| compound | symmetry | system | functional | remark | result |
|---|---|---|---|---|---|
| a-In–Ga–Zn–O with cation ratio In:Ga:Zn = 10:1:1 | - | In atom (bonded to 5 O; 3.89 Å from the defect) at an O vacancy (charge +2; the missing O was bonded to 4 In; nearest metals In at 2.2 Å, In at 2.5 Å, In at 2.6 Å, In at 2.6 Å and In at 3.7 Å) | HSE06 on r²SCAN geometries | such values missed their lab check, which had only other elements; a learned potential made the glass | ¹¹⁵In NQCC (C_Q) -88 MHz |
| bare CoSi2(111), ending in a Si-Co-Si trilayer | - | surface Si atom (bonded to 3 Co, and to N of the adsorbate; 0.2 Å above the adsorbate-free surface's top heavy atom) beside intact adsorbed NH, coverage 0.91 per nm² | RPBE ΔSCF on r²SCAN+rVV10 geometries | its lab check passed, but had no case like this; a bond of the surface opens | Fermi-referenced Si 2p3/2 XPS binding energy calibrated to a single measured peak 99.55 eV; ΔEB(Si 2p3/2) relative to the substrate line 0.06 eV |
| reaction Ti(N(CH3)2)(NH2)(Cp)* + H* → Ti(NH2)(Cp)* + HN(CH3)2* on N/Ti-terminated TiN(100) | - | - | harmonic transition-state theory on RPBE//rev-vdW-DF2 | the saddle is only one stage's, and another may be higher; DFT didn't follow the whole path | log10 k_fwd (s⁻¹ per site, unit coverages) at 200 °C -1.6; log10 k_fwd (s⁻¹ per site, unit coverages) at 300 °C 0.9; log10 k_fwd (s⁻¹ per site, unit coverages) at 400 °C 2.7; log10 of the reverse rate constant in s⁻¹ at 300 °C, per site at unit coverages 1.5 |
| reaction CH3C(O)OOH + Ge(SiH3)2(OSiH3)2 → CH3COOH + Ge(SiH3)(OSiH3)3 in aqueous solution | - | 1 M in pure H2O, no dissociation, no explicit solvent waters | LC-ωPBE-D3(BJ)/SMD//B3LYP-D4 | checked against only a few measurements | ΔrG(25 °C) -455.0 kJ mol⁻¹ |
| a Ge dangling bond (backed by two Ge and one O) with P in place of the Ge near the interface of HfO2 on Ge(001) | - | 0.3 Å into the Ge from interface 2, the lower (001) face of Ge against HfO2 | hybrid DFT (HSE06) | one site in one model; not checked against measurements | passivation reaction energy (negative if exothermic) exchanging atoms with black P and Ge (Fermi level at mid-gap of Ge) -0.05 eV |
| *SiClI2 → *SiI2 + *Cl on the Ni/Si-terminated NiSi(111) facet | - | - | r²SCAN+rVV10//rev-vdW-DF2 | the same calculation in rev-vdW-DF2 missed its lab check | intrinsic activation energy of the surface step, from the adsorbed reactant 0.26 eV |
| clean tungsten (110) surface | - | reaction Hf(NMe2)4 → C8H23HfN4* + H* (by C-H scission; Hf(NMe2)4 = tetrakis(dimethylamido)hafnium) at a full inhibitor layer of HCOOH (bound by HCOOH → CHO2* + ½ H2; 7.4 per nm²), less one molecule per cell,, surface cell area 1.48 nm² | r²SCAN+rVV10 | - | reacting C···H separation at the transition state 1.97 Å; reacting H···W separation at the transition state 1.82 Å; reacting C···W separation at the transition state 3.11 Å |
| dissociative electron attachment to gas-phase TiOCl2 yielding Cl⁻ and TiOCl | - | - | ωB97M-V//ωB97X-D3(BJ) | not checked against measurements; unsure, as CCSD(T) disagrees | thermochemical onset at 0 K 0.82 eV |
| In-doped wurtzite AlN with In on 50% of cation sites | - | stress-free, Al24In24N48 SQS supercell, one configuration | r²SCAN+rVV10 | this method missed its lab check | electromechanical coupling factor kt² 5.6 % |
| bare W(110) against amorphous Si3N4 having 4.3 NH2 and 4.3 NH sites per nm² | - | initial uptake of tetrakis(dimethylamido)hafnium after the inhibitor trimethoxy(phenyl)silane (100 Pa; a layer with a one-molecule gap in each cell wherever it stays), gas-phase precursor at a pressure of 10 Pa | transition-state theory on r²SCAN+rVV10 (no better than guessing on published processes) | this method missed its lab check on sticking probabilities; first steps on ideal surfaces, not a film's selectivity; one patch of a glass that a learned potential made; the slab has a lower form; this approach missed its lab check on selectivity; uptake on W(110) may be too high | log10 of the relative uptake rate on W(110) versus Si3N4 at 150 °C 0.8; log10 of the relative uptake rate on W(110) versus Si3N4 at 250 °C 2.3; log10 of the relative uptake rate on W(110) versus Si3N4 at 350 °C 3.5 |
| InGaZnO4 | P2/m | Tc on Ga's site, Ga and Zn ordered in rows, charge +3, spin 1/2, about Cs symmetry, nucleus: O with 1 Tc at 1.78 Å and 2 Zn at 2.12 Å, 1.78 Å from the atom with the most spin | hybrid DFT (HSE06) | - | PAW-sphere p spin population of the atom 0.102 electrons |
| a-In–Ga–Zn–O with cation ratio In:Ga:Zn = 1:2:1 | - | Ga atom (bonded to 4 O; 3.79 Å from the defect) at an O vacancy holding one H (charge -1; as H on metal; the missing O was bonded to 3 Ga; nearest metals Ga at 1.4 Å, Zn at 2.0 Å, Ga at 2.3 Å, Zn at 3.0 Å and Ga at 3.2 Å) | DFT (r2SCAN) | not checked against measurements; a learned potential made the glass; metals trap two of the electrons, and in HSE06 such forms are almost never as stable as charge +1; without the cell's charged background, about 0.2 eV higher per unit of positive charge; with the core hole its sign may differ | initial-state gallium 1s core-electron binding energy minus its mean value in the film without defects -0.04 eV; Ga 1s binding energy shift without final-state effects, relative to the same atom in the absence of the defect 0.11 eV |
| Ru(EtCp)2 adsorbed on Ru(10-15) | - | - | RPBE//rev-vdW-DF2 | the same calculation in rev-vdW-DF2 missed its lab check | ΔE_ads (negative for stable adsorption) 0.29 eV; formation energy, ΔE_form, using solid Ru, CH4 gas and H2 gas as references 16.29 eV |
| gas-phase AlH(CH3)2 + SiH2Cl2 ligand-exchange product complex before dissociation into Al(CH3)2Cl and SiH3Cl | - | S = 0 | ωB97M-V//ωB97X-D3(BJ) | not checked against measurements | enthalpy relative to the separated reactants at 298 K -111.9 kJ mol⁻¹ |
| TiO2 (anatase, (101) surface, no adsorbates) | - | ordered monolayer of the thiol C12H23F3S (R-SH → RS* + H*, R = 12,12,12-trifluorododecyl, H* on a surface anion) | rev-vdW-DF2 | not checked against measurements; a small difference, which magnifies errors; at one density or more, protons moved, so the layer isn't quite the equation's product | reaction energy ΔEr per molecule inserted into the monolayer (from 2.58 to 3.45 molecules/nm², negative if downhill) -1.4 eV; reaction energy ΔEr per molecule inserted into the monolayer (from 3.45 to 3.88 molecules/nm², negative if downhill) -1.6 eV |
| a-In–Ga–Zn–O with cation ratio In:Ga:Zn = 4:1:1 | - | O atom (bonded to 2 In and 1 Ga; to 2 In and 2 Ga without the defect; 2.51 Å from the defect) at an O vacancy holding one H (charge -1; as H on metal; the missing O was bonded to 2 In and 1 Ga; nearest metals In at 1.7 Å, In at 1.8 Å, In at 2.1 Å, In at 3.0 Å and In at 3.6 Å) | DFT (r2SCAN) | not checked against measurements; a learned potential made the glass; it may ionize in a larger cell; metals trap two of the electrons, and in HSE06 such forms are almost never as stable as charge +1; without the cell's charged background, about 0.2 eV higher per unit of positive charge; with the core hole its sign may differ | initial-state oxygen 1s core-electron binding energy minus its mean value in the film without defects -0.42 eV; O 1s binding energy shift without final-state effects, relative to the same atom in the absence of the defect -0.35 eV |
| Mo(110) with an adlayer of Cl atoms | - | supercell area of 1.12 nm² | rev-vdW-DF2 | - | mean energy of formation per adsorbate from Cl2(g) at 0.9 per nm² -3.00 eV; mean energy of formation per adsorbate from Cl2(g) at 3.6 per nm² -3.05 eV; mean energy of formation per adsorbate from Cl2(g) at 5.3 per nm² -3.01 eV; mean energy of formation per adsorbate from Cl2(g) at 7.1 per nm² -2.90 eV; mean energy of formation per adsorbate from Cl2(g) at 8.0 per nm² -2.82 eV; mean energy of formation per adsorbate from Cl2(g) at 8.9 per nm² -2.73 eV |
| alpha-Al2O3 | R-3c | interstitial Cu, BTE-RTA, T = 300 K, q = +1, n_def = 1e20 cm⁻³, carrier-phonon scattering not included | r²SCAN + T-matrix and Boltzmann transport | this method missed its lab check on dopants that give free carriers; the defect's scattering is probably a little low; rough, as an atom is too loosely held to be harmonic | phonon frequency at 50% thermal conductivity accumulation 4.6 THz; MFP at the 50% point of the phonon thermal conductivity accumulation function 50 nm |
| VBr2⁺ + Br + 2e⁻ channel in electron ionization of gaseous VBr3 | - | - | B2GP-PLYP-D3(BJ)//ωB97X-D3(BJ) | not checked against measurements; an electronic state is unsure | thermochemical onset at 0 K 11.61 eV |
| gas-phase dissociative electron attachment e⁻ + P(NMe2)3 → P(NMe2)2⁻ + NMe2 | - | - | B2GP-PLYP-D3(BJ)//ωB97X-D3(BJ) | not checked against measurements | thermochemical onset at 0 K 2.39 eV |
| a free-standing (100) film of 6 cation layers cut from monoclinic (P21/c) HfO2 | - | with 2 × (O added as a peroxide) on each face per 27 Å² cell | r²SCAN+rVV10 | not checked against measurements | average metal–oxygen bond distance for surface O bonded to 4 cations 2.18 Å; average Bader charge of 4-fold coordinated surface O -1.34 e; mean bond length of peroxide O bound to 1 cation (at the surface) 1.96 Å; mean Bader charge of peroxide O bound to 1 cation (at the surface) -0.59 e; mean bond length of peroxide O bound to 2 cations (at the surface) 2.14 Å; mean Bader charge of peroxide O bound to 2 cations (at the surface) -0.65 e |
| a-In–Ga–Zn–O with cation ratio In:Ga:Zn = 1:4:1 | - | O atom (neighbours Ga at 1.88 Å (which has 4 O), Ga at 1.88 Å (4 O), In at 2.16 Å (5 O); 2.19 Å from the defect) at an O vacancy (charge +1; the missing O was bonded to 1 In and 2 Ga; nearest metals Ga at 1.8 Å, Ga at 1.9 Å, In at 2.2 Å, Ga at 3.0 Å and Ga at 3.2 Å) | LAK on r²SCAN geometries | not checked against measurements; a learned potential made the glass; this form is never the stable one in HSE06 | ¹⁷O isotropic hfcc -71.0 MHz; principal ¹⁷O HFCC (smallest in magnitude) -52.0 MHz; ¹⁷O hyperfine principal value (intermediate in magnitude) -53.0 MHz; largest-magnitude ¹⁷O A-tensor principal component -108 MHz |
| Si2=N• dangling bond near the Si3N4/Si(001) interface | - | distance from interface 1 into the amorphous Si3N4: 0.4 Å | HISS | one site in one model; the defect moves or rebonds away from this site; the same calculation in HSE06 missed its lab check | Fermi energy relative to the Si VBM at which charge states +1 and 0 are equally stable 0.46 eV; Fermi energy relative to the Si VBM at which charge states 0 and -1 are equally stable 0.85 eV |
| reaction cyclo[C(CH2CH3)CH2CH2CHCH]* → EtCpH* + H* on Co(0001) | - | EtCpH: 1-ethylcyclopentadiene | rev-vdW-DF2 | not checked against measurements | reaction energy relative to isolated adsorbed species, without coadsorbate interactions -0.36 eV |
| dissociative electron attachment to gas-phase HfF2Cl2 yielding Cl⁻ and HfF2Cl | - | - | ωB97M-V//ωB97X-D3(BJ) | not checked against measurements | thermochemical onset at 0 K 1.71 eV |
| gas-phase dissociative electron attachment e⁻ + InH(OMe)2 → InH(OMe)⁻ + OCH3 | - | - | B2GP-PLYP-D3(BJ)//ωB97X-D3(BJ) | not checked against measurements | thermochemical onset at 0 K 1.34 eV |
| Si3N4 | P63/m | beta-Si3N4 lattice, one-dimensional strain perpendicular to the (11-20) planes, laterally clamped | DFT (r2SCAN) | - | true tensile stress σ at ε = 18% 56.9 GPa; true tensile stress σ at ε = 20% 58.1 GPa; true tensile stress σ at ε = 21% 58.0 GPa; true tensile stress σ at ε = 21.8% 57.2 GPa; true tensile stress σ at ε = 22.5% 55.7 GPa; true tensile stress σ at ε = 24% 48.4 GPa |
| an O vacancy in amorphous In-Zn oxide (In:Zn = 1:5) | - | 150-atom sample no. 5 | HSE06 + transition-state theory with r²SCAN prefactors | a learned potential made the glass; not checked against measurements; the highest saddle's energy is only estimated | log₁₀(D / cm² s⁻¹) at 100 °C for EF = E_CBM, including trapping at q = 0 -18.7; log₁₀(D / cm² s⁻¹) at 200 °C for EF = E_CBM, including trapping at q = 0 -14.8; log₁₀(D / cm² s⁻¹) at 300 °C for EF = E_CBM, including trapping at q = 0 -12.3; log₁₀(D / cm² s⁻¹) at 400 °C for EF = E_CBM, including trapping at q = 0 -10.6 |
| tetragonal (P42/nmc) HfO2 co-doped with Al on 3.12% and Gd on 3.12% of the cation sites, with compensating vacancies on 1.56% of the O sites | - | stress-free, Hf30AlGdO63 SQS supercell, one configuration | r²SCAN+rVV10 | the tetragonal cell is distorted, and is tetragonal only on average | mass density ρ 10.205 g cm⁻³; ω_eff of the polar phonons 227 1/cm |
| WSi2 | I4/mmm | silicon atoms randomly occupying tungsten lattice sites, 10% of W sites, equivalent to 3.2 per 100 total lattice sites, no thermal vibrations, isotropic average | PBEsol + Kubo-Greenwood | not checked against measurements; the host has few or slow carriers, so it may be off severalfold | residual resistivity ρ0 269 μΩ-cm; residual resistivity per unit defect concentration 85 μΩ cm per % of sites |
| the gas-phase dissociative ionization e⁻ + ZnEt2(OH2) → ZnEt(OH2)⁺ + C2H5 + 2 e⁻ | - | - | r²SCAN-D4//ωB97X-D3(BJ) | not checked against measurements | thermochemical onset at 0 K 8.19 eV |
| isolated neutral F–Sr diatomic system | - | ΔE = E_pair − ΣE_atom, lowest electronic state identified | scalar-relativistic Hartree-Fock | not checked against measurements | V(r = 0.45 Å) 966.5 eV; V(r = 0.5 Å) 723.5 eV; V(r = 0.6 Å) 422.8 eV; V(r = 0.7 Å) 246.9 eV; V(r = 0.8 Å) 143.6 eV; V(r = 0.9 Å) 85.08 eV |